Relaxed structures from a DFT study of HF adsorbed on Si-terminated TaSi2(10-12) precovered with 15.7 F per nm²

They can include metastable forms and reference structures, such as a clean host or a free molecule. Learned potentials proposed many of the starting structures, and made any amorphous part.

A slab (F25HSi60Ta27), relaxed in rev-vdW-DF2 with the first 45 atoms held:
113
Lattice="14.3049 0 0 -4.6427 10.6756 0 0 0 25" pbc="T T F"
Si 10.787 1.638 6
Si 6.519 2.264 6.038
Si -0.298 5.197 6
Si 9.74 5.822 6.038
Si 2.923 8.755 6
Si -1.344 9.381 6.038
Si 13.721 0.529 6.488
Si 2.636 4.087 6.488
Si 5.857 7.646 6.488
Ta 8.317 0.564 6.88
Si 4.068 1.101 6.86
Ta 11.538 4.123 6.88
Si 7.289 4.66 6.86
Ta 0.454 7.681 6.88
Si 10.509 8.218 6.86
Ta 0.257 3.004 7.31
Ta 3.478 6.563 7.31
Ta 6.698 10.121 7.31
Ta 1.67 0.107 7.74
Ta 4.891 3.665 7.74
Ta 8.112 7.224 7.74
Si 9.069 3.049 7.759
Si -2.015 6.607 7.759
Si 1.205 10.166 7.759
Si 12.182 1.921 8.132
Si 1.098 5.48 8.132
Si 4.319 9.038 8.132
Si 6.761 2.045 8.581
Si 2.493 2.671 8.62
Si 9.981 5.604 8.581
Si 5.714 6.229 8.62
Si -1.103 9.162 8.581
Si 8.935 9.788 8.62
Si 9.695 0.936 9.069
Si -1.389 4.494 9.069
Si 1.831 8.053 9.069
Si 0.042 1.508 9.442
Si 3.263 5.067 9.442
Si 6.483 8.625 9.442
Ta 4.291 0.971 9.461
Ta 7.512 4.53 9.461
Ta 10.733 8.088 9.461
Ta 10.536 3.411 9.891
Ta -0.548 6.97 9.891
Ta 2.672 10.528 9.891
Ta 11.922 0.512 10.285
Si 5.03 3.443 10.343
Ta 0.844 4.073 10.283
Si 8.293 7.004 10.336
Ta 4.094 7.656 10.322
Si -2.824 10.558 10.347
Si 8.167 2.33 10.744
Si 0.287 9.444 10.711
Si 11.346 5.914 10.762
Si 9.212 9.625 11.149
Si 2.764 2.493 11.194
Si 12.785 3.071 11.23
Si 5.946 6.04 11.187
Si 1.74 6.67 11.207
Si 4.914 10.23 11.257
Si 5.673 1.372 11.67
Si 8.923 4.932 11.658
Si -2.226 8.513 11.662
Ta 6.812 8.527 11.927
Ta 0.342 1.418 11.97
Ta 3.552 4.934 11.988
Si 10.311 1.906 12.099
Si -0.848 5.426 12.066
Si 2.477 9.021 12.128
Ta 3.303 0.257 12.398
Ta 6.633 3.834 12.4
Ta 9.746 7.413 12.465
Ta 0.044 7.926 12.81
Ta 7.885 0.918 12.912
Ta 11.155 4.375 12.859
Si 1.213 4.511 12.876
Si 12.381 0.859 12.975
Si 4.549 7.969 13.012
Si 7.257 6.341 13.314
Si 0.919 10.237 13.495
F 0.761 3.025 13.632
F 4.124 6.384 13.607
F 7.254 9.978 13.556
F 9.736 9.156 14.036
Si -3.868 10.669 14.047
F 3.442 1.781 14.141
Si 3.857 3.419 14.063
F -2.285 10.14 14.353
F 5.452 3.218 14.483
Si 8.061 3.581 14.52
F 9.547 4.364 14.546
F -1.526 7.466 14.514
Si -2.573 6.15 14.647
F 10.254 6.984 14.603
Si 4.189 9.749 14.576
F 6.212 0.556 14.69
F 12.11 1.361 14.743
Si 1.217 6.595 14.73
F 8.632 2.015 14.798
F 6.958 6.509 14.935
Si 12.034 3.111 15.046
F 0.42 0.528 15.503
F 3.236 3.871 15.466
F 5.483 9.937 15.513
F 2.572 6.627 15.557
F 3.076 9.243 15.639
F -0.836 3.265 15.719
F 0.256 5.761 15.711
F 7.564 3.922 15.994
H 7.655 7.815 16.136
F -2.485 5.914 16.221
F 11.011 2.993 16.265
F 8.243 8.486 16.428

A slab (F25HSi60Ta27), relaxed in rev-vdW-DF2 with the first 45 atoms held:
113
Lattice="14.3049 0 0 -4.6427 10.6756 0 0 0 25" pbc="T T F"
Si 10.787 1.638 6
Si 6.519 2.264 6.038
Si -0.298 5.197 6
Si 9.74 5.822 6.038
Si 2.923 8.755 6
Si -1.344 9.381 6.038
Si 13.721 0.529 6.488
Si 2.636 4.087 6.488
Si 5.857 7.646 6.488
Ta 8.317 0.564 6.88
Si 4.068 1.101 6.86
Ta 11.538 4.123 6.88
Si 7.289 4.66 6.86
Ta 0.454 7.681 6.88
Si 10.509 8.218 6.86
Ta 0.257 3.004 7.31
Ta 3.478 6.563 7.31
Ta 6.698 10.121 7.31
Ta 1.67 0.107 7.74
Ta 4.891 3.665 7.74
Ta 8.112 7.224 7.74
Si 9.069 3.049 7.759
Si -2.015 6.607 7.759
Si 1.205 10.166 7.759
Si 12.182 1.921 8.132
Si 1.098 5.48 8.132
Si 4.319 9.038 8.132
Si 6.761 2.045 8.581
Si 2.493 2.671 8.62
Si 9.981 5.604 8.581
Si 5.714 6.229 8.62
Si -1.103 9.162 8.581
Si 8.935 9.788 8.62
Si 9.695 0.936 9.069
Si -1.389 4.494 9.069
Si 1.831 8.053 9.069
Si 0.042 1.508 9.442
Si 3.263 5.067 9.442
Si 6.483 8.625 9.442
Ta 4.291 0.971 9.461
Ta 7.512 4.53 9.461
Ta 10.733 8.088 9.461
Ta 10.536 3.411 9.891
Ta -0.548 6.97 9.891
Ta 2.672 10.528 9.891
Ta 11.933 0.506 10.301
Ta 0.852 4.081 10.285
Si 8.266 6.997 10.323
Ta 4.091 7.661 10.327
Si 5.05 3.451 10.387
Si -2.8 10.561 10.378
Si 8.195 2.334 10.709
Si 11.41 5.902 10.732
Si 0.288 9.433 10.716
Si 12.788 3.006 11.004
Si 1.701 6.605 11.117
Si 5.969 6.017 11.244
Si 9.151 9.606 11.167
Si 4.94 10.192 11.201
Si 2.712 2.466 11.274
Si 5.702 1.369 11.641
Si 8.926 4.917 11.616
Si -2.174 8.48 11.662
Ta 6.736 8.463 11.939
Ta 0.213 1.348 12.034
Ta 3.507 4.976 12.034
Si -0.716 5.517 12.134
Si 2.408 9.024 12.142
Si 10.326 1.985 12.171
Ta 9.804 7.404 12.336
Ta 6.701 3.814 12.43
Ta 3.377 0.25 12.453
Ta 7.946 0.847 12.791
Ta 0.052 7.912 12.875
Si 1.258 3.952 12.98
Ta 11.238 4.618 12.959
Si 4.217 7.571 12.988
Si 12.222 0.821 13.216
Si -1.031 3.205 13.343
F 7.708 7.262 13.635
F 7.15 9.828 13.56
Si 2.036 6.402 13.701
Si 0.941 10.292 13.652
F 10.353 6.332 13.978
F 9.938 8.901 14.076
Si -3.882 10.539 14.078
F 3.605 1.848 14.167
Si 8.518 2.988 14.175
Si 4.009 3.507 14.171
Si 7.141 5.655 14.222
F 5.656 3.131 14.328
F -2.255 10.21 14.403
F 1.56 3.368 14.513
F 4.424 10.466 14.497
F 6.532 0.617 14.631
F 9.962 3.794 14.582
F -1.21 7.3 14.599
F 11.843 1.128 14.809
F 0.756 9.074 14.823
Si 4.495 8.852 14.933
Si -1.691 5.674 15.038
F 5.797 6.128 14.993
F 2.257 6.246 15.293
F 8.184 5.635 15.439
F 0.273 0.257 15.547
F -0.265 5.205 15.595
F 8.108 2.673 15.701
F 3.797 3.898 15.698
F 5.871 8.783 15.711
F 3.344 8.746 16.013
H 12.166 2.269 16.122
F -2.57 6.04 16.313
F 12.416 3.103 16.483

A slab (F25HSi60Ta27), relaxed in rev-vdW-DF2 with the first 45 atoms held:
113
Lattice="14.3049 0 0 -4.6427 10.6756 0 0 0 25" pbc="T T F"
Si 10.787 1.638 6
Si 6.519 2.264 6.038
Si -0.298 5.197 6
Si 9.74 5.822 6.038
Si 2.923 8.755 6
Si -1.344 9.381 6.038
Si 13.721 0.529 6.488
Si 2.636 4.087 6.488
Si 5.857 7.646 6.488
Ta 8.317 0.564 6.88
Si 4.068 1.101 6.86
Ta 11.538 4.123 6.88
Si 7.289 4.66 6.86
Ta 0.454 7.681 6.88
Si 10.509 8.218 6.86
Ta 0.257 3.004 7.31
Ta 3.478 6.563 7.31
Ta 6.698 10.121 7.31
Ta 1.67 0.107 7.74
Ta 4.891 3.665 7.74
Ta 8.112 7.224 7.74
Si 9.069 3.049 7.759
Si -2.015 6.607 7.759
Si 1.205 10.166 7.759
Si 12.182 1.921 8.132
Si 1.098 5.48 8.132
Si 4.319 9.038 8.132
Si 6.761 2.045 8.581
Si 2.493 2.671 8.62
Si 9.981 5.604 8.581
Si 5.714 6.229 8.62
Si -1.103 9.162 8.581
Si 8.935 9.788 8.62
Si 9.695 0.936 9.069
Si -1.389 4.494 9.069
Si 1.831 8.053 9.069
Si 0.042 1.508 9.442
Si 3.263 5.067 9.442
Si 6.483 8.625 9.442
Ta 4.291 0.971 9.461
Ta 7.512 4.53 9.461
Ta 10.733 8.088 9.461
Ta 10.536 3.411 9.891
Ta -0.548 6.97 9.891
Ta 2.672 10.528 9.891
Si 5.026 3.43 10.332
Ta 0.854 4.084 10.289
Si 8.285 7.012 10.349
Ta 4.092 7.66 10.313
Ta 11.933 0.545 10.364
Si -2.83 10.552 10.366
Si 8.144 2.349 10.714
Si 11.373 5.88 10.732
Si 0.284 9.45 10.707
Si 5.968 6.034 11.141
Si 2.749 2.477 11.201
Si 12.82 3.155 11.163
Si 1.742 6.665 11.192
Si 9.159 9.62 11.221
Si 4.953 10.229 11.306
Si 8.941 4.907 11.618
Si 5.646 1.376 11.694
Si -2.21 8.479 11.656
Ta 6.764 8.45 11.935
Ta 0.318 1.428 11.973
Si 10.24 1.917 12.038
Ta 3.579 4.927 11.976
Si -0.825 5.441 12.124
Si 2.441 9.016 12.103
Ta 3.331 0.228 12.399
Ta 6.637 3.834 12.386
Ta 9.799 7.35 12.39
Ta 0.077 7.95 12.808
Ta 7.87 0.985 12.875
Ta 11.19 4.386 12.905
Si 1.262 4.513 12.884
Si 4.486 8.006 12.988
Si 12.336 1.653 13.109
Si 7.02 6.23 13.525
F 4.024 6.419 13.543
F 0.848 3.023 13.636
Si 0.977 10.238 13.672
F 7.367 9.293 13.918
F 9.935 8.911 14.034
Si -3.929 10.555 14.021
F 3.406 1.809 14.112
Si 3.934 3.413 14.064
F 8.612 6.627 14.141
F -2.288 10.198 14.327
F 5.487 3.049 14.537
Si 7.989 3.577 14.527
F 9.607 4.035 14.528
Si 4.107 9.812 14.504
F 11.933 1.12 14.614
Si -2.665 6.341 14.633
F -1.403 7.449 14.585
H 6.666 9.579 14.592
Si 1.354 6.69 14.73
F 8.206 1.945 14.932
F 6.278 6.488 14.95
F 5.551 0.13 15.194
Si 12.241 3.716 15.296
F 5.576 9.892 15.347
F 3.32 3.931 15.449
F 0.277 0.267 15.505
F 2.708 6.86 15.545
F -0.625 3.209 15.732
F 0.538 5.759 15.75
F 10.688 7.08 15.683
F 3.193 9.412 15.768
F 7.599 4.125 15.972
F -1.938 5.373 16.004
F 11.239 3.139 16.39

A slab (F25HSi60Ta27), relaxed in rev-vdW-DF2 with the first 45 atoms held:
113
Lattice="14.3049 0 0 -4.6427 10.6756 0 0 0 25" pbc="T T F"
Si 10.787 1.638 6
Si 6.519 2.264 6.038
Si -0.298 5.197 6
Si 9.74 5.822 6.038
Si 2.923 8.755 6
Si -1.344 9.381 6.038
Si 13.721 0.529 6.488
Si 2.636 4.087 6.488
Si 5.857 7.646 6.488
Ta 8.317 0.564 6.88
Si 4.068 1.101 6.86
Ta 11.538 4.123 6.88
Si 7.289 4.66 6.86
Ta 0.454 7.681 6.88
Si 10.509 8.218 6.86
Ta 0.257 3.004 7.31
Ta 3.478 6.563 7.31
Ta 6.698 10.121 7.31
Ta 1.67 0.107 7.74
Ta 4.891 3.665 7.74
Ta 8.112 7.224 7.74
Si 9.069 3.049 7.759
Si -2.015 6.607 7.759
Si 1.205 10.166 7.759
Si 12.182 1.921 8.132
Si 1.098 5.48 8.132
Si 4.319 9.038 8.132
Si 6.761 2.045 8.581
Si 2.493 2.671 8.62
Si 9.981 5.604 8.581
Si 5.714 6.229 8.62
Si -1.103 9.162 8.581
Si 8.935 9.788 8.62
Si 9.695 0.936 9.069
Si -1.389 4.494 9.069
Si 1.831 8.053 9.069
Si 0.042 1.508 9.442
Si 3.263 5.067 9.442
Si 6.483 8.625 9.442
Ta 4.291 0.971 9.461
Ta 7.512 4.53 9.461
Ta 10.733 8.088 9.461
Ta 10.536 3.411 9.891
Ta -0.548 6.97 9.891
Ta 2.672 10.528 9.891
Ta 11.95 0.529 10.317
Ta 0.85 4.095 10.335
Si 5.077 3.428 10.393
Si 8.229 7.008 10.371
Ta 4.069 7.679 10.354
Si -2.801 10.556 10.374
Si 8.174 2.325 10.659
Si 11.405 5.893 10.744
Si 0.257 9.453 10.672
Si 4.935 10.242 11.143
Si 2.738 2.414 11.176
Si 9.151 9.578 11.185
Si 12.804 3.131 11.27
Si 5.895 6.045 11.292
Si 1.713 6.643 11.301
Si 8.923 4.927 11.627
Si -2.177 8.444 11.608
Si 5.677 1.319 11.653
Ta 0.325 1.36 11.931
Si 10.308 1.92 12.023
Ta 3.499 4.861 12
Ta 6.713 8.545 12.021
Si 2.301 9.031 11.991
Si -0.755 5.502 12.165
Ta 6.714 3.71 12.423
Ta 9.859 7.373 12.379
Ta 3.432 0.162 12.498
Ta 7.959 0.891 12.795
Ta -0.004 8.053 12.818
Ta 11.074 4.477 12.91
Si 12.338 0.951 12.996
Si 4.302 8.739 13.07
Si 1.252 4.448 13.238
Si -4.049 9.876 13.54
F 0.858 2.745 13.566
F 7.135 10.104 13.602
Si 4.047 6.541 13.793
Si 9.017 3.059 13.961
Si 4.014 3.439 14.021
F 7.132 5.317 14.012
F 3.47 1.821 14.105
Si 8.149 6.702 14.199
F 6.831 7.741 14.195
F -2.457 10.143 14.241
F 5.656 3.077 14.327
Si -3.084 7.17 14.499
F -1.418 7.632 14.452
Si 0.474 10.308 14.534
F 6.64 0.326 14.584
F 8.986 1.376 14.618
Si 12.012 2.71 14.642
F 0.911 8.688 14.801
F 11.454 5.544 14.906
F 9.467 10.03 14.951
F 4.726 6.397 15.265
F -0.913 3.078 15.402
F 8.676 3.709 15.402
F 3.645 3.825 15.531
Si 0.986 5.109 15.53
F 2.049 6.322 15.675
F 11.207 2.006 15.845
F 8.387 6.566 15.77
F -0.39 5.792 15.943
F 4.588 0.035 15.977
F -3.35 7.76 15.956
F 4.402 9.133 15.979
H 4.644 8.256 16.216
F 1.306 4.047 16.658

A slab (F25HSi60Ta27), relaxed in rev-vdW-DF2 with the first 45 atoms held:
113
Lattice="14.3049 0 0 -4.6427 10.6756 0 0 0 25" pbc="T T F"
Si 10.787 1.638 6
Si 6.519 2.264 6.038
Si -0.298 5.197 6
Si 9.74 5.822 6.038
Si 2.923 8.755 6
Si -1.344 9.381 6.038
Si 13.721 0.529 6.488
Si 2.636 4.087 6.488
Si 5.857 7.646 6.488
Ta 8.317 0.564 6.88
Si 4.068 1.101 6.86
Ta 11.538 4.123 6.88
Si 7.289 4.66 6.86
Ta 0.454 7.681 6.88
Si 10.509 8.218 6.86
Ta 0.257 3.004 7.31
Ta 3.478 6.563 7.31
Ta 6.698 10.121 7.31
Ta 1.67 0.107 7.74
Ta 4.891 3.665 7.74
Ta 8.112 7.224 7.74
Si 9.069 3.049 7.759
Si -2.015 6.607 7.759
Si 1.205 10.166 7.759
Si 12.182 1.921 8.132
Si 1.098 5.48 8.132
Si 4.319 9.038 8.132
Si 6.761 2.045 8.581
Si 2.493 2.671 8.62
Si 9.981 5.604 8.581
Si 5.714 6.229 8.62
Si -1.103 9.162 8.581
Si 8.935 9.788 8.62
Si 9.695 0.936 9.069
Si -1.389 4.494 9.069
Si 1.831 8.053 9.069
Si 0.042 1.508 9.442
Si 3.263 5.067 9.442
Si 6.483 8.625 9.442
Ta 4.291 0.971 9.461
Ta 7.512 4.53 9.461
Ta 10.733 8.088 9.461
Ta 10.536 3.411 9.891
Ta -0.548 6.97 9.891
Ta 2.672 10.528 9.891
Ta 11.922 0.509 10.284
Si 5.029 3.434 10.342
Ta 0.844 4.074 10.286
Si 8.294 7.005 10.335
Ta 4.092 7.652 10.315
Si -2.818 10.559 10.348
Si 8.17 2.344 10.735
Si 0.284 9.446 10.708
Si 11.347 5.913 10.764
Si 2.766 2.489 11.198
Si 12.787 3.067 11.236
Si 5.946 6.045 11.185
Si 1.74 6.667 11.203
Si 9.215 9.626 11.151
Si 4.916 10.223 11.249
Si 5.677 1.366 11.692
Si 8.923 4.934 11.655
Si -2.228 8.506 11.655
Ta 6.811 8.527 11.928
Ta 0.351 1.414 11.969
Ta 3.56 4.933 11.993
Si 10.334 1.896 12.082
Si -0.846 5.421 12.068
Si 2.465 9.013 12.122
Ta 3.322 0.24 12.393
Ta 6.635 3.836 12.388
Ta 9.745 7.41 12.465
Ta 0.046 7.941 12.8
Ta 7.91 0.949 12.886
Ta 11.149 4.37 12.86
Si 1.219 4.508 12.88
Si 12.399 0.846 12.973
Si 4.538 8.008 13.005
Si 7.238 6.344 13.314
F 0.76 3.023 13.634
F 4.102 6.421 13.595
F 7.258 9.975 13.561
Si 0.963 10.229 13.609
F 9.757 9.152 14.036
Si -3.845 10.665 14.043
F 3.414 1.781 14.121
Si 3.887 3.404 14.066
F -2.264 10.131 14.346
F 5.471 3.111 14.483
Si 8.017 3.621 14.53
F 9.546 4.311 14.547
F -1.543 7.47 14.505
Si -2.583 6.151 14.645
F 10.234 6.968 14.605
Si 4.13 9.795 14.594
F 12.132 1.361 14.735
Si 1.208 6.616 14.736
F 8.452 2.008 14.834
F 6.908 6.532 14.927
Si 12.041 3.11 15.045
F 5.722 0.286 15.062
F 0.446 0.527 15.499
F 3.287 3.869 15.472
F 5.438 10.011 15.505
F 2.563 6.61 15.561
F -0.834 3.274 15.725
F 0.234 5.786 15.709
F 3.068 9.21 15.665
F 7.548 4.011 16
H 7.609 7.836 16.109
F -2.494 5.913 16.219
F 11.012 2.972 16.258
F 8.196 8.514 16.384

A slab (F24Si60Ta27), relaxed in rev-vdW-DF2 with the first 45 atoms held:
111
Lattice="14.3049 0 0 -4.6427 10.6756 0 0 0 25" pbc="T T F"
Si 10.787 1.638 6
Si 6.519 2.264 6.038
Si -0.298 5.197 6
Si 9.74 5.822 6.038
Si 2.923 8.755 6
Si -1.344 9.381 6.038
Si 13.721 0.529 6.488
Si 2.636 4.087 6.488
Si 5.857 7.646 6.488
Ta 8.317 0.564 6.88
Si 4.068 1.101 6.86
Ta 11.538 4.123 6.88
Si 7.289 4.66 6.86
Ta 0.454 7.681 6.88
Si 10.509 8.218 6.86
Ta 0.257 3.004 7.31
Ta 3.478 6.563 7.31
Ta 6.698 10.121 7.31
Ta 1.67 0.107 7.74
Ta 4.891 3.665 7.74
Ta 8.112 7.224 7.74
Si 9.069 3.049 7.759
Si -2.015 6.607 7.759
Si 1.205 10.166 7.759
Si 12.182 1.921 8.132
Si 1.098 5.48 8.132
Si 4.319 9.038 8.132
Si 6.761 2.045 8.581
Si 2.493 2.671 8.62
Si 9.981 5.604 8.581
Si 5.714 6.229 8.62
Si -1.103 9.162 8.581
Si 8.935 9.788 8.62
Si 9.695 0.936 9.069
Si -1.389 4.494 9.069
Si 1.831 8.053 9.069
Si 0.042 1.508 9.442
Si 3.263 5.067 9.442
Si 6.483 8.625 9.442
Ta 4.291 0.971 9.461
Ta 7.512 4.53 9.461
Ta 10.733 8.088 9.461
Ta 10.536 3.411 9.891
Ta -0.548 6.97 9.891
Ta 2.672 10.528 9.891
Ta 11.932 0.507 10.303
Ta 0.852 4.08 10.284
Si 8.265 6.998 10.323
Ta 4.091 7.661 10.328
Si 5.051 3.452 10.387
Si -2.8 10.559 10.378
Si 8.197 2.334 10.711
Si 11.409 5.902 10.731
Si 0.288 9.432 10.715
Si 12.787 3.004 11.001
Si 1.701 6.604 11.117
Si 5.97 6.018 11.247
Si 9.151 9.607 11.168
Si 4.94 10.192 11.203
Si 2.712 2.466 11.273
Si 5.703 1.371 11.641
Si 8.925 4.918 11.615
Si -2.172 8.477 11.665
Ta 6.736 8.466 11.942
Ta 0.217 1.349 12.03
Ta 3.506 4.974 12.035
Si -0.717 5.518 12.139
Si 2.408 9.023 12.139
Si 10.329 1.984 12.167
Ta 9.804 7.404 12.335
Ta 6.7 3.814 12.43
Ta 3.377 0.25 12.451
Ta 7.946 0.846 12.792
Ta 0.057 7.914 12.874
Si 1.261 3.94 12.979
Ta 11.233 4.614 12.954
Si 4.213 7.567 12.989
Si 12.234 0.82 13.226
Si -1.032 3.205 13.34
F 7.705 7.263 13.637
F 7.145 9.835 13.571
Si 0.942 10.296 13.648
Si 2.03 6.396 13.698
F 10.343 6.332 13.979
F 9.939 8.904 14.075
Si -3.879 10.542 14.078
F 3.604 1.849 14.169
Si 8.518 2.985 14.178
Si 4.01 3.507 14.171
Si 7.141 5.655 14.223
F 5.656 3.132 14.329
F -2.249 10.206 14.394
F 1.556 3.37 14.519
F 4.42 10.46 14.5
F 6.53 0.618 14.633
F 9.961 3.793 14.581
F -1.184 7.281 14.642
F 11.894 1.199 14.785
F 0.758 9.074 14.818
Si 4.493 8.848 14.934
Si -1.711 5.676 15.02
F 5.795 6.124 14.992
F 2.214 6.226 15.294
F 8.181 5.637 15.441
F 0.295 0.259 15.552
F -0.339 5.108 15.63
F 8.101 2.682 15.704
F 3.796 3.9 15.698
F 5.868 8.774 15.713
F 3.34 8.734 16.011
F -2.609 5.998 16.298
